First-principles data

compound, space group, system, method, remark, result
InAlO3 (indium aluminum oxide), R3m, "under uniaxial strain of +1.6% in the [0001] direction, other dimensions fixed", GGA-PBE, -, ΔE vs. the undeformed cell 2.413 meV/atom; uniaxial normal stress (compression negative) 4.640 GPa
LuGaO3, P63/mmc, +0.5% biaxial strain in the (0001) plane, PBEsol+D3(BJ), -, ΔE vs. the undeformed cell 0.416 meV/atom; mean in-plane normal stress in the tension-positive convention 1.106 GPa
Al3P2As, P3m1, "(0001)-plane biaxial strain: -2.4%, cell clamped out of plane", MACE-MPA-0 (machine-learned potential), -, ΔE vs. the undeformed cell 17.91 meV/atom; mean in-plane normal stress in the tension-positive convention -5.828 GPa
Pt2GeSi, Pmn2_1, "(010)-plane biaxial strain: +2%, cell clamped out of plane", r2SCAN+SOC, doubtful: it includes the strain energy of another functional's geometry, ΔE vs. the undeformed cell 7.252 meV/atom
Sn3TiS4Se4, C2/m, "biaxial ε_∥ = +1%, (010) plane", r²SCAN, -, ΔE vs. the undeformed cell 1.226 meV/atom; mean in-plane normal stress in the tension-positive convention 0.865 GPa
rutile GeO2, P42/mnm, +1.5% uniaxial strain along [110], GGA-PBE, -, ΔE vs. the undeformed cell 2.139 meV/atom; uniaxial normal stress (compression negative) 5.086 GPa
PdNiSi2, Pmc21, +2% uniaxial strain along [001], MACE-MPA-0 (machine-learned potential), -, ΔE vs. the undeformed cell 2.494 meV/atom; uniaxial normal stress (compression negative) 2.943 GPa
Li3SbO4, I4/mmm, "+2.4% biaxial strain in the (001) plane, other dimensions held", PET-OMAD-S (machine-learned potential), -, ΔE vs. the undeformed cell 10.10 meV/atom; mean in-plane normal stress in the tension-positive convention 6.900 GPa
Y3ScCu4, Im-3m, "+3% biaxial strain in the (001) plane, other dimensions held", PET-MAD-S 1.6 (machine-learned potential), -, ΔE vs. the undeformed cell 18.55 meV/atom; mean in-plane normal stress in the tension-positive convention 4.759 GPa
AlBNP, P-6m2, "biaxial ε_∥ = +2%, (0001) plane", PET-OMat-S+D3(BJ) (machine-learned potential), -, ΔE vs. the undeformed cell 20.37 meV/atom; mean in-plane normal stress in the tension-positive convention 10.84 GPa
BaYAs, I4/mmm, -1% biaxial strain in the (110) plane, PET-OMAD-S (machine-learned potential), -, ΔE vs. the undeformed cell 2.647 meV/atom; mean in-plane normal stress in the tension-positive convention -1.528 GPa
SnSi2O6, C2, [100] axis strained uniaxially by -3%, rigid-ion Morse (force field), -, ΔE vs. the undeformed cell 1.702 meV/atom; uniaxial normal stress (compression negative) -1.141 GPa
SiGe3N4O2, P1, [010] axis strained uniaxially by +1.6%, GGA-PBE, -, ΔE vs. the undeformed cell 1.521 meV/atom; uniaxial normal stress (compression negative) 2.453 GPa
MgZnO2 (magnesium zinc oxide), Pmc2_1, [100] axis strained uniaxially by +1%, GGA-PBEsol, -, ΔE vs. the undeformed cell 0.458 meV/atom; uniaxial normal stress (compression negative) 1.195 GPa
Pd3As2Se2, C2/m, shear strain of +5.4% between the [010] and [001] directions, MACE-MPA-0 (machine-learned potential), -, ΔE vs. the undeformed cell 1.865 meV/atom; shear component of the stress tensor 0.563 GPa
Fe2Ni intermetallic, P-3m1, "(0001)-plane biaxial strain: +2%, cell clamped out of plane", EAM (force field), -, ΔE vs. the undeformed cell 9.029 meV/atom; mean in-plane normal stress in the tension-positive convention 5.936 GPa
Li3Al2Bi2 intermetallic, C2/m, "biaxial ε_∥ = -0.8%, (100) plane", GGA-PBEsol, doubtful, ΔE vs. the undeformed cell 0.471 meV/atom
Hg3SO6, P3_121, "biaxial ε_∥ = -1.2%, (0001) plane", PET-OMat-S+D3(BJ) (machine-learned potential), -, ΔE vs. the undeformed cell 2.248 meV/atom; mean in-plane normal stress in the tension-positive convention -2.019 GPa
Ta2NbMoC4 (tantalum niobium molybdenum carbide), C2/m, "(100)-plane biaxial strain: +1.5%, cell clamped out of plane", MACE-MPA-0 (machine-learned potential), -, ΔE vs. the undeformed cell 11.94 meV/atom; mean in-plane normal stress in the tension-positive convention 10.97 GPa
Nb2WMo2 intermetallic, R-3m, "biaxial ε_∥ = -2%, (0001) plane", r²SCAN, doubtful, ΔE vs. the undeformed cell 12.38 meV/atom
AlB2N3, Imm2, shear strain of +0.75% between the [010] and [001] directions, GGA-PBE, -, ΔE vs. the undeformed cell 0.367 meV/atom; shear component of the stress tensor 2.129 GPa
PbSi4C7, P-6, [1-100] axis strained uniaxially by +1.5%, PET-OMat-S+D3(BJ) (machine-learned potential), -, ΔE vs. the undeformed cell 3.916 meV/atom; uniaxial normal stress (compression negative) 6.504 GPa
MoW3S6Te2, Pm, "biaxial ε_∥ = -0.75%, (001) plane", PET-OMAD-S+D3(BJ) (machine-learned potential), -, ΔE vs. the undeformed cell 1.589 meV/atom; mean in-plane normal stress in the tension-positive convention -1.877 GPa
Ti4CN3, R-3m, "biaxial ε_∥ = -0.75%, (0001) plane", GFN1-xTB (tight binding), -, ΔE vs. the undeformed cell 1.248 meV/atom; mean in-plane normal stress in the tension-positive convention -3.258 GPa
MoSSe, P-6m2, "biaxial ε_∥ = +1.5%, (0001) plane", DFT-LDA, -, ΔE vs. the undeformed cell 6.408 meV/atom; mean in-plane normal stress in the tension-positive convention 3.752 GPa
FeB-type titanium monosilicide, -, [100] axis strained uniaxially by +1.5%, PET-MAD-S 1.6 (machine-learned potential), -, ΔE vs. the undeformed cell 1.750 meV/atom; uniaxial normal stress (compression negative) 2.561 GPa
RbSnBr3, Pm-3m, +1% biaxial strain in the (111) plane, GGA-PBEsol, -, ΔE vs. the undeformed cell 0.401 meV/atom; mean in-plane normal stress in the tension-positive convention 0.189 GPa
MgZnAl4O8 (magnesium zinc aluminum oxide), F-43m, "under uniaxial strain of -3% in the [001] direction, other dimensions fixed", rigid-ion Morse (force field), -, ΔE vs. the undeformed cell 7.599 meV/atom; uniaxial normal stress (compression negative) -8.778 GPa
Ge5Si3, P3m1, [11-20] axis strained uniaxially by -2.4%, DFT-LDA, -, ΔE vs. the undeformed cell 6.135 meV/atom; uniaxial normal stress (compression negative) -3.836 GPa
SnZrO3, R3m, -1% biaxial strain in the (0001) plane, PBE+D3(BJ)-ATM, -, ΔE vs. the undeformed cell 2.437 meV/atom; mean in-plane normal stress in the tension-positive convention -2.669 GPa
InGaAl2O6 (indium gallium aluminum oxide), R3, "under uniaxial strain of +4.5% in the [1-100] direction, other dimensions fixed", MACE-MPA-0 (machine-learned potential), -, ΔE vs. the undeformed cell 20.31 meV/atom; uniaxial normal stress (compression negative) 13.65 GPa
ScInSe3 (scandium indium selenide), I-4m2, "biaxial ε_∥ = +3%, (001) plane", PET-OMAD-S (machine-learned potential), -, ΔE vs. the undeformed cell 15.41 meV/atom; mean in-plane normal stress in the tension-positive convention 2.973 GPa